Computed values

Compound & Space group & System & Functional & Remark & Result \\
\hline
ZnGaSnBi3 & Imm2, orthorhombic & +2.25% shear, axes [001] and [100] & HSEsol & - & electronic density of states near the Fermi level (within about 0.2 eV) 0.080 states/eV per atom \\
Sc6Sn2C & P-3m1, trigonal & at the lattice parameters of Sc6Sn2O & BEEF-vdW & doubtful: the average over energy may be far from the value at the Fermi level itself, and can even change the other way & electronic density of states near the Fermi level (within about 0.2 eV) 1.249 states/eV per atom \\
rutile TaO2 & P42/mnm, tetragonal & -3.6% isotropic strain within the (110) plane & r²SCAN & - & electronic density of states near the Fermi level (within about 0.2 eV) 0.309 states/eV per atom; energy difference ΔE with respect to the unstrained lattice 73.84 meV per atom; half-trace of the in-plane stress tensor (compression negative) -30.07 GPa \\
MnAu3Cu & C2/c & - & GGA-PBEsol & - & electronic density of states near the Fermi level (within about 0.2 eV) 0.408 states/eV per atom; spin polarization near E_F -24.36 %; maximum local spin moment 3.892 Bohr magnetons \\
HfZrSi2 & P4/mmm & - & SCAN & - & electronic density of states near the Fermi level (within about 0.2 eV) 0.223 states/eV per atom; ⟨v_F⟩ 4.110 10⁵ m/s \\
hexagonal Ni3In & - & - & HSE12s & - & electronic density of states near the Fermi level (within about 0.2 eV) 0.359 states/eV per atom; spin polarization near E_F -34.84 %; maximum local spin moment 0.901 Bohr magnetons \\
Na5CuN2 & I4/mmm, tetragonal & ε = +1% along [001], all other strain components zero & mBEEF & - & electronic density of states near the Fermi level (within about 0.2 eV) 0.312 states/eV per atom; energy difference ΔE with respect to the unstrained lattice 0.551 meV per atom; σ_uniaxial (tensile > 0) 1.204 GPa \\
BaNiSnGe2 & I4mm & - & r²SCAN & - & electronic density of states near the Fermi level (within about 0.2 eV) 0.369 states/eV per atom \\
Co2Al3 & I4/mmm, tetragonal & - & BLYP & - & electronic density of states near the Fermi level (within about 0.2 eV) 0.432 states/eV per atom; spin polarization near E_F 4.50 %; maximum local spin moment 0.536 Bohr magnetons \\
Mo3CAs & Cmcm, orthorhombic & +1.5% isotropic strain within the (001) plane & r2SCAN+SOC & - & electronic density of states near the Fermi level (within about 0.2 eV) 0.753 states/eV per atom; energy difference ΔE with respect to the unstrained lattice 6.010 meV per atom; half-trace of the in-plane stress tensor (compression negative) 4.525 GPa \\
L12 TaCo3 & Pm-3m & -1.5% uniaxial strain along [111] & GGA-PBEsol & - & electronic density of states near the Fermi level (within about 0.2 eV) 0.980 states/eV per atom; ⟨v_F⟩ 2.551 10⁵ m/s; energy difference ΔE with respect to the unstrained lattice 3.893 meV per atom; σ_uniaxial (tensile > 0) -7.128 GPa \\
Mo2WGe2 & P4/mbm, tetragonal & at the lattice parameters of Ti2WGe2 & r²SCAN & - & electronic density of states near the Fermi level (within about 0.2 eV) 0.736 states/eV per atom \\
In2NBi & P3m1, trigonal & at the lattice parameters of In2NSb & GGA-PBEsol & - & electronic density of states near the Fermi level (within about 0.2 eV) 0.370 states/eV per atom \\
Nb3Ag & Pm-3n, cubic & - & GGA-PBEsol & - & electronic density of states near the Fermi level (within about 0.2 eV) 1.454 states/eV per atom; G_H 58.12 GPa; aggregate Young's modulus Y (VRH) 157.5 GPa; second-order elastic constant C11 319.2 GPa; second-order elastic constant C12 112.2 GPa; second-order elastic constant C44 38.71 GPa \\
Rh7Cd & Fm-3m, cubic & at the lattice parameters of Rh7In & r2SCAN+SOC & - & electronic density of states near the Fermi level (within about 0.2 eV) 1.143 states/eV per atom \\
Nb8Au & I4/mmm, tetragonal & (001) in-plane biaxial strain of +2%, no out-of-plane cell relaxation & HSE12s & - & electronic density of states near the Fermi level (within about 0.2 eV) 0.781 states/eV per atom; energy difference ΔE with respect to the unstrained lattice 17.75 meV per atom; half-trace of the in-plane stress tensor (compression negative) 7.640 GPa \\
LaLiCu2Ni2 & P-3m1, trigonal & +2% isotropic strain within the (10-10) plane & TPSS & - & electronic density of states near the Fermi level (within about 0.2 eV) 0.545 states/eV per atom \\
Y2Ni2Al & Immm, orthorhombic & - & GGA-PBEsol & - & electronic density of states near the Fermi level (within about 0.2 eV) 0.738 states/eV per atom \\
epsilon-Fe3C & - & (0001) in-plane biaxial strain of -2.25%, no out-of-plane cell relaxation & DFT-LDA & - & electronic density of states near the Fermi level (within about 0.2 eV) 0.852 states/eV per atom; spin polarization near E_F -27.91 %; maximum local spin moment 1.592 Bohr magnetons \\
VAl2 & I4/mmm, tetragonal & - & r²SCAN & not the ground state & electronic density of states near the Fermi level (within about 0.2 eV) 0.682 states/eV per atom; ⟨v_F⟩ 3.343 10⁵ m/s; spin polarization near E_F 25.34 %; G_H 51.78 GPa; aggregate Young's modulus Y (VRH) 136.4 GPa; second-order elastic constant C11 153.8 GPa \\
HfZr2TiN2 & Amm2, orthorhombic & - & GGA-PBEsol & - & electronic density of states near the Fermi level (within about 0.2 eV) 0.507 states/eV per atom \\
Ba2IrO4 & I4/mmm, tetragonal & - & OFR2 & - & electronic density of states near the Fermi level (within about 0.2 eV) 0.539 states/eV per atom \\
IrMgIn3 & Pm-3m, cubic & - & HSE & - & electronic density of states near the Fermi level (within about 0.2 eV) 0.354 states/eV per atom \\
Mn3Ir & P63/mmc, hexagonal & - & MS-PBEl & - & electronic density of states near the Fermi level (within about 0.2 eV) 1.038 states/eV per atom \\
TaS2 & R-3m, rhombohedral & under uniaxial strain of -1% in the [11-20] direction & rev-vdW-DF2 & - & electronic density of states near the Fermi level (within about 0.2 eV) 0.494 states/eV per atom; ⟨v_F⟩ 5.261 10⁵ m/s; energy difference ΔE with respect to the unstrained lattice 1.060 meV per atom; σ_uniaxial (tensile > 0) -1.629 GPa \\
CuAgIrBr6 & R3, rhombohedral & +2.4% isotropic strain within the (0001) plane & DFT-LDA & - & electronic density of states near the Fermi level (within about 0.2 eV) 1.043 states/eV per atom \\
Pd5CuAg4 & P4/mmm, tetragonal & at the lattice parameters of Pd5CuIn4 & r²SCAN & doubtful & electronic density of states near the Fermi level (within about 0.2 eV) 0.433 states/eV per atom \\
Ti6CdSn & Pmm2, orthorhombic & at the lattice parameters of Ti6InSn & OFR2 & - & electronic density of states near the Fermi level (within about 0.2 eV) 0.919 states/eV per atom \\
Ca2TiRh3 & R-3m, rhombohedral & +1.2% isotropic strain within the (11-20) plane & GGA-PBEsol & - & electronic density of states near the Fermi level (within about 0.2 eV) 0.826 states/eV per atom; energy difference ΔE with respect to the unstrained lattice 2.998 meV per atom; half-trace of the in-plane stress tensor (compression negative) 2.425 GPa \\
NbPd7 & Fm-3m, cubic & under an applied pressure of 3 GPa & optPBE-vdW & - & electronic density of states near the Fermi level (within about 0.2 eV) 0.822 states/eV per atom; G_H 73.25 GPa; aggregate Young's modulus Y (VRH) 195.2 GPa; second-order elastic constant C11 253.6 GPa; second-order elastic constant C12 163.9 GPa; second-order elastic constant C44 101.8 GPa \\
YFeIn & C2/m, monoclinic & under an applied pressure of 8 GPa & GGA-PBEsol & - & electronic density of states near the Fermi level (within about 0.2 eV) 0.721 states/eV per atom; spin polarization near E_F 20.61 %; maximum local spin moment 0.524 Bohr magnetons \\
TaNi3 & Pmmn & - & GGA-PBEsol & - & electronic density of states near the Fermi level (within about 0.2 eV) 0.614 states/eV per atom \\